{"formula": "Co2Ni", "case": "(001)-oriented film, ~10 Å slab cut parallel to {100} of the cubic parent structure, with Fe occupying the outermost Co sites", "xc": "DFT-r2SCAN", "density of states within about 0.2 eV of the Fermi level [states/eV per atom]": 0.871, "largest spin moment on one atom [μB]": 3.089}
{"formula": "Ti2Co2Pd", "sg": "P4/mbm", "xc": "DFT-PBEsol", "density of states within about 0.2 eV of the Fermi level [states/eV per atom]": 0.927}
{"formula": "ZrPdSn", "sg": "P6_3/mmc", "case": "(11-20)-oriented surface, 9.3 Å thick film", "xc": "r2SCAN+D3(BJ)", "density of states within about 0.2 eV of the Fermi level [states/eV per atom]": 0.692}
{"formula": "TiB", "sg": "Pnma", "xc": "MVS", "density of states within about 0.2 eV of the Fermi level [states/eV per atom]": 0.441}
{"formula": "Mn2AlSi", "sg": "I4/mmm", "case": "(100)-oriented surface, 5.6 Å thick film", "xc": "SOGGA", "density of states within about 0.2 eV of the Fermi level [states/eV per atom]": 0.625, "spin polarisation near the Fermi level [%]": -15.57, "largest spin moment on one atom [μB]": 3.202}
{"formula": "SrAu2In", "sg": "P6_3/mmc", "case": "(10-10)-oriented surface, 4.1 Å thick film", "xc": "r2SCAN+SOC", "density of states within about 0.2 eV of the Fermi level [states/eV per atom]": 0.480}
{"formula": "PtCu2", "sg": "I4_1/amd", "case": "(001)-oriented surface, 22.3 Å thick film", "xc": "optB88-vdW", "density of states within about 0.2 eV of the Fermi level [states/eV per atom]": 0.464}
{"formula": "Ga6Sn", "sg": "P4/nbm", "case": "(101)-oriented surface, 9.4 Å thick film", "xc": "DFT-PBEsol", "density of states within about 0.2 eV of the Fermi level [states/eV per atom]": 0.410}
{"formula": "Sc2HfGe2", "sg": "P4/mbm", "xc": "DFT-HSE06", "density of states within about 0.2 eV of the Fermi level [states/eV per atom]": 0.565}
{"formula": "FeCo5Ni2", "sg": "I4/mmm", "case": "(100) surface, 5.2 Å film", "xc": "DFT-PBEsol", "density of states within about 0.2 eV of the Fermi level [states/eV per atom]": 1.419, "spin polarisation near the Fermi level [%]": -75.54, "largest spin moment on one atom [μB]": 2.900}
{"formula": "LaY2ScIn4", "sg": "R-3m", "xc": "vdW-DF3-opt1", "density of states within about 0.2 eV of the Fermi level [states/eV per atom]": 0.680}
{"formula": "RhPt2Zn", "sg": "I4/mmm", "xc": "DFT-PBEsol", "density of states within about 0.2 eV of the Fermi level [states/eV per atom]": 1.238, "mean Fermi velocity [10⁵ m/s]": 2.287, "spin polarisation near the Fermi level [%]": 2.09, "shear modulus (Hill average) [GPa]": 77.24, "Young's modulus (Hill average) [GPa]": 209.4, "elastic constant C11 [GPa]": 310.6}
{"formula": "FeNi4", "case": "(100) film, about 7 Å thick ({211} on the underlying cubic axes)", "xc": "DFT-PBEsol", "density of states within about 0.2 eV of the Fermi level [states/eV per atom]": 1.404, "spin polarisation near the Fermi level [%]": -75.85, "largest spin moment on one atom [μB]": 2.744}
{"formula": "In2AlAs3", "sg": "P-3m1", "case": "(10-10) surface, 10.2 Å film", "xc": "DFT (LDA)", "density of states within about 0.2 eV of the Fermi level [states/eV per atom]": 0.408}
{"formula": "CsVSe2", "sg": "C2/c", "xc": "DFT-PBEsol", "density of states within about 0.2 eV of the Fermi level [states/eV per atom]": 0.578, "spin polarisation near the Fermi level [%]": -50.87, "shear modulus (Hill average) [GPa]": 8.05, "Young's modulus (Hill average) [GPa]": 20.99, "largest spin moment on one atom [μB]": 0.383, "Poisson's ratio (Hill average)": 0.305}
{"formula": "Y6Rh5Cu", "sg": "Cmmm", "case": "(010)-oriented surface, 7.2 Å thick film", "xc": "N12", "remark": "doubtful", "density of states within about 0.2 eV of the Fermi level [states/eV per atom]": 0.689}
{"formula": "Y3ScIn4", "sg": "P4/mmm", "case": "(110)-oriented surface, 12.9 Å thick film", "xc": "HSE12s", "density of states within about 0.2 eV of the Fermi level [states/eV per atom]": 0.585}
{"formula": "TaRu2Fe", "sg": "Fm-3m", "case": "(110) surface, 8.6 Å film", "xc": "DFT-PBEsol", "density of states within about 0.2 eV of the Fermi level [states/eV per atom]": 0.896, "spin polarisation near the Fermi level [%]": -11.28, "largest spin moment on one atom [μB]": 3.007}
{"formula": "TaNi2Al3", "sg": "P4/mmm", "case": "(110)-oriented surface, 8.1 Å thick film", "xc": "WC", "density of states within about 0.2 eV of the Fermi level [states/eV per atom]": 0.607}
{"formula": "V4AgGaC2", "sg": "P-6m2", "xc": "HSE12", "density of states within about 0.2 eV of the Fermi level [states/eV per atom]": 0.349}
{"formula": "Zr2PdGa", "sg": "P4/mmm", "xc": "r2SCAN+SOC", "density of states within about 0.2 eV of the Fermi level [states/eV per atom]": 0.670}
{"formula": "Sn3AsTe2", "sg": "C2/m", "case": "(001) surface, 6.6 Å film", "xc": "r2SCAN+rVV10", "density of states within about 0.2 eV of the Fermi level [states/eV per atom]": 0.370}
{"formula": "MgTi5", "sg": "P-6m2", "case": "(11-20)-oriented surface, 4.4 Å thick film", "xc": "DFT-r2SCAN", "density of states within about 0.2 eV of the Fermi level [states/eV per atom]": 1.394}
{"formula": "SrPd2Si2", "sg": "I4/mmm", "case": "(100)-oriented surface, 4.3 Å thick film", "xc": "DFT-r2SCAN", "remark": "doubtful", "density of states within about 0.2 eV of the Fermi level [states/eV per atom]": 0.631}
{"formula": "ruthenium(III) iodide", "sg": "R-3", "xc": "rVV10", "density of states within about 0.2 eV of the Fermi level [states/eV per atom]": 1.275}
{"formula": "MgLa2Ga2", "case": "(100)-oriented film, about 8 Å thick, orientation given in the ordered crystal's axes, with tin in place of the outermost gallium", "xc": "DFT-PBEsol", "density of states within about 0.2 eV of the Fermi level [states/eV per atom]": 0.920}
{"formula": "YHfP2", "case": "(11-20)-oriented film, ≈8-Å-thick layer, indices in the ordered crystal's lattice basis", "xc": "DFT-r2SCAN", "density of states within about 0.2 eV of the Fermi level [states/eV per atom]": 0.391}
{"formula": "TiIr2In", "sg": "P4/mmm", "case": "(110) surface, 6.3 Å film", "xc": "DFT-r2SCAN", "density of states within about 0.2 eV of the Fermi level [states/eV per atom]": 0.848}
{"formula": "Zr2Zn3", "sg": "Cmcm", "case": "(001)-oriented surface, 6.3 Å thick film", "xc": "DFT (LDA)", "density of states within about 0.2 eV of the Fermi level [states/eV per atom]": 1.060}
{"formula": "Mn3Ga2Al", "sg": "Cmmm", "xc": "DFT-r2SCAN", "density of states within about 0.2 eV of the Fermi level [states/eV per atom]": 0.458, "spin polarisation near the Fermi level [%]": -32.69, "largest spin moment on one atom [μB]": 3.016}
{"formula": "U2Co2Sn", "sg": "P4/mbm", "case": "(100)-oriented surface, 3.6 Å thick film", "xc": "DFT (LDA)", "remark": "doubtful: the run may have ended in a false, metastable or unconverged electronic or spin state", "density of states within about 0.2 eV of the Fermi level [states/eV per atom]": 4.118, "largest spin moment on one atom [μB]": 0.000}
{"formula": "La2Pd6Al", "sg": "R-3m", "xc": "r2SCAN-L", "density of states within about 0.2 eV of the Fermi level [states/eV per atom]": 0.338}